At the PBEsol+DMFT level, Pt5NiGeSi2 (I-4m2, No. 119) shows a largest local d moment surviving at long times in the paramagnet of 0.058 μ_B, a largest instantaneous d-shell moment m_inst of 0.974 μ_B and a mass enhancement m*/m of 1.077. According to PBEsol+DMFT, W3Ni (Pm-3n, No. 223) has a largest local d moment surviving at long times in the paramagnet of 0.101 μ_B, a largest instantaneous d-shell moment m_inst of 1.091 μ_B and a mass enhancement m*/m of 1.111. According to PBEsol+DMFT, Sc4PdPt2Ga (R-3m, No. 166) has a largest local d moment surviving at long times in the paramagnet of 0.021 μ_B, a largest instantaneous d-shell moment m_inst of 0.738 μ_B and a mass enhancement m*/m of 1.002. According to PBEsol+DMFT, Fe4Ir2GaGe (P-4m2, No. 115) has a largest local d moment surviving at long times in the paramagnet of 2.599 μ_B and a largest instantaneous d-shell moment m_inst of 2.800 μ_B. According to PBEsol+DMFT, Sn2VSe5S (Cm, No. 8) has a largest local d moment surviving at long times in the paramagnet of 1.189 μ_B, a largest instantaneous d-shell moment m_inst of 2.022 μ_B and a mass enhancement m*/m of 2.055. According to PBEsol+DMFT, Ca4RuO6 (R-3c, No. 167) has a largest local d moment surviving at long times in the paramagnet of 1.681 μ_B and a largest instantaneous d-shell moment m_inst of 2.044 μ_B. According to PBEsol+DMFT, Cs2CaMn2Te4 (C2/m) (+0.8% biaxial strain in the (010) plane) has a largest local d moment surviving at long times in the paramagnet of 4.795 μ_B and a largest instantaneous d-shell moment m_inst of 4.817 μ_B. At the PBEsol+DMFT level, RuPt (Pmma, No. 51) (cell parameters taken from FePt) shows a largest local d moment surviving at long times in the paramagnet of 0.209 μ_B, a largest instantaneous d-shell moment m_inst of 1.584 μ_B and a mass enhancement m*/m of 1.165. According to PBEsol+DMFT, La2Ni2SnSiAs2 (P4mm, No. 99) has a largest local d moment surviving at long times in the paramagnet of 0.075 μ_B, a largest instantaneous d-shell moment m_inst of 0.979 μ_B and a mass enhancement m*/m of 1.168. At the PBEsol+DMFT level, CaIrCoSi2 (C2, No. 5) shows a largest local d moment surviving at long times in the paramagnet of 0.121 μ_B, a largest instantaneous d-shell moment m_inst of 1.357 μ_B and a mass enhancement m*/m of 1.162. At the PBEsol+DMFT level, A15 Ti3Ir shows a largest local d moment surviving at long times in the paramagnet of 0.203 μ_B, a largest instantaneous d-shell moment m_inst of 1.632 μ_B and a mass enhancement m*/m of 1.194. At the PBEsol+DMFT level, BaRhTeO6 (P312, No. 149) shows a largest local d moment surviving at long times in the paramagnet of 0.806 μ_B and a largest instantaneous d-shell moment m_inst of 1.410 μ_B. According to PBEsol+DMFT, Ru3Ir2Co5 (P3m1, No. 156) has a largest local d moment surviving at long times in the paramagnet of 0.851 μ_B, a largest instantaneous d-shell moment m_inst of 1.642 μ_B and a mass enhancement m*/m of 1.991. According to PBEsol+DMFT, NbOF2 (P4/mmm, No. 123) has a largest local d moment surviving at long times in the paramagnet of 0.881 μ_B, a largest instantaneous d-shell moment m_inst of 1.446 μ_B and a mass enhancement m*/m of 5.351. According to PBEsol+DMFT, FeRhNi4 (Amm2, No. 38) (biaxial ε∥ = -1%, (001) plane) has a largest local d moment surviving at long times in the paramagnet of 2.549 μ_B and a largest instantaneous d-shell moment m_inst of 2.782 μ_B. According to PBEsol+DMFT, Ti8CoPd3 (P4/mmm, No. 123) (biaxial ε∥ = +1%, (110) plane) has a largest local d moment surviving at long times in the paramagnet of 0.350 μ_B, a largest instantaneous d-shell moment m_inst of 1.667 μ_B and a mass enhancement m*/m of 1.266. According to PBEsol+DMFT, cubic Mn3Ga (Fm-3m, No. 225) (biaxial ε∥ = +3%, (111) plane) has a largest local d moment surviving at long times in the paramagnet of 2.485 μ_B and a largest instantaneous d-shell moment m_inst of 2.951 μ_B. At the PBEsol+DMFT level, Rh5Pt3 (I-4m2, No. 119) shows a largest local d moment surviving at long times in the paramagnet of 0.188 μ_B, a largest instantaneous d-shell moment m_inst of 1.324 μ_B and a mass enhancement m*/m of 1.187. According to PBEsol+DMFT, CoNiPt2 (P-6m2, No. 187) (cell parameters taken from CoNiCu2) has a largest local d moment surviving at long times in the paramagnet of 0.874 μ_B, a largest instantaneous d-shell moment m_inst of 1.618 μ_B and a mass enhancement m*/m of 1.911. According to PBEsol+DMFT, Rh2CoPtAl4 (R-3m, No. 166) has a largest local d moment surviving at long times in the paramagnet of 0.563 μ_B, a largest instantaneous d-shell moment m_inst of 1.393 μ_B and a mass enhancement m*/m of 1.585. At the PBEsol+DMFT level, VFeCoNi (Pmmm) shows a largest local d moment surviving at long times in the paramagnet of 0.785 μ_B, a largest instantaneous d-shell moment m_inst of 1.923 μ_B and a mass enhancement m*/m of 1.794. At the PBEsol+DMFT level, Cu3Au-type Ni3Sn shows a largest local d moment surviving at long times in the paramagnet of 0.093 μ_B, a largest instantaneous d-shell moment m_inst of 0.986 μ_B and a mass enhancement m*/m of 1.605. At the PBEsol+DMFT level, Re2IrNi3Ga2 (P-4m2, No. 115) shows a largest local d moment surviving at long times in the paramagnet of 0.066 μ_B, a largest instantaneous d-shell moment m_inst of 1.046 μ_B and a mass enhancement m*/m of 1.098. At the PBEsol+DMFT level, Fe2Au6Li (C2/m, No. 12) shows a largest local d moment surviving at long times in the paramagnet of 2.729 μ_B and a largest instantaneous d-shell moment m_inst of 2.842 μ_B. At the PBEsol+DMFT level, TaCo6Ag5 (Cmmm, No. 65) shows a largest local d moment surviving at long times in the paramagnet of 1.172 μ_B, a largest instantaneous d-shell moment m_inst of 1.706 μ_B and a mass enhancement m*/m of 3.786. According to PBEsol+DMFT, CsCl-type FeSi has a largest local d moment surviving at long times in the paramagnet of 0.092 μ_B, a largest instantaneous d-shell moment m_inst of 1.552 μ_B and a mass enhancement m*/m of 1.291. At the PBEsol+DMFT level, ScCr4C4 (I4/m, No. 87) shows a largest local d moment surviving at long times in the paramagnet of 0.268 μ_B, a largest instantaneous d-shell moment m_inst of 1.870 μ_B and a mass enhancement m*/m of 1.267. At the PBEsol+DMFT level, FePtPd3Cu3 (Pmm2) shows a largest local d moment surviving at long times in the paramagnet of 2.866 μ_B and a largest instantaneous d-shell moment m_inst of 2.979 μ_B. At the PBEsol+DMFT level, Ni2Ir4GaAl (P4/mmm) shows a largest local d moment surviving at long times in the paramagnet of 0.358 μ_B, a largest instantaneous d-shell moment m_inst of 1.080 μ_B and a mass enhancement m*/m of 1.392. According to PBEsol+DMFT, TaWCo6 (Pmm2, No. 25) has a largest local d moment surviving at long times in the paramagnet of 0.350 μ_B, a largest instantaneous d-shell moment m_inst of 1.466 μ_B and a mass enhancement m*/m of 1.537. At the PBEsol+DMFT level, Cr2B3 (Cmcm, No. 63) ([100]–[001] shear strain: +2.4%) shows a largest local d moment surviving at long times in the paramagnet of 0.392 μ_B, a largest instantaneous d-shell moment m_inst of 1.926 μ_B and a mass enhancement m*/m of 1.329. At the PBEsol+DMFT level, MnFe2Pt2Ni5 (P4/mmm, No. 123) (-1% uniaxial deformation along [100]) shows a largest local d moment surviving at long times in the paramagnet of 3.281 μ_B and a largest instantaneous d-shell moment m_inst of 3.495 μ_B.